* bare amorphous InGaZnO4 substrate, N atom (bonded to 2 C, and to Zn of the surface) of intact adsorbed pyridine, areal coverage of 0.86 per square nanometer: HSE06 ΔSCF on r2SCAN+rVV10 geometries (remark: not checked against measurements; one small patch, and a learned potential made the glass) core-level N 1s binding-energy shift (relative to N bonded to 2 C in gaseous pyridine) 1.52 eV
* an O vacancy near the interface of amorphous SiO2 on amorphous InGaZnO4, 5.6 Å into the amorphous SiO2 from interface 1, at a site bonded to 2 Si: HSE06 hybrid DFT (remark: one site in one model; not converged with the cell's size; this method missed its lab check) Hubbard U of the defect level, U_eff, with q = +1 as the middle charge state 0.18 eV
* an isolated pair of neutral La and Hg atoms, lowest electronic state found, the interaction energy over the bare nuclei's repulsion: scalar-relativistic r2SCAN (remark: not checked against measurements) screening function at an interatomic distance of 0.4 Å 0.0572, screening function at an interatomic distance of 0.45 Å 0.0451, screening function at an interatomic distance of 0.5 Å 0.0363, screening function at an interatomic distance of 0.6 Å 0.0241, screening function at an interatomic distance of 0.7 Å 0.0162, screening function at an interatomic distance of 0.8 Å 0.0112
* gaseous Si(CH2SiMe3)(OMe)3⁺, doublet, in loosely held pieces, cation of: trimethoxy(trimethylsilylmethyl)silane: ωB97X-D3(BJ) vibrational zero-point energy 7.242 eV
* antipolar o-HfO2 (Pbca) with Sn substituted at 3.12% of the cation sites, fully relaxed, single Hf31SnO64 SQS: DFT (PBEsol) (remark: not checked against measurements) E − E_Pca2_1 -16.1 meV per formula unit
* α-quartz silicon(IV) oxide (P3_221), P on the Si site adjacent to a vacancy on the Si sublattice (PSi–VSi), charge 0, spin 1/2, about C1 symmetry, nucleus: Si with 4 O at 1.60 to 1.61 Å, 4.16 Å from the atom with the most spin: r2SCAN on HSE06 geometries Voronoi spin population of the atom 0.000 electrons
* zinc-blende GeSi (F-43m), Ni on the Ge site (NiGe), modeled as ordered, uncharged defect: r2SCAN meta-GGA (remark: rough, as its electronic state depends on the k-points) smallest eigenvalue of the on-site force-constant matrix of Ni 10.1 eV/Å², middle eigenvalue of the on-site force-constant matrix of Ni 10.1 eV/Å², on-site force constant of Ni along the stiffest direction 16.0 eV/Å²
* gaseous AlF3(NMe3): PBE0-D3(BJ) dipole moment 6.29 D, orbital energy of the HOMO -9.49 eV, calculated HOMO-LUMO energy gap 8.97 eV, ZPVE 346.7 kJ mol⁻¹, standard-state entropy at 298 K 401 J/(mol K), harmonic wavenumber of the most intense infrared absorption 864 cm-1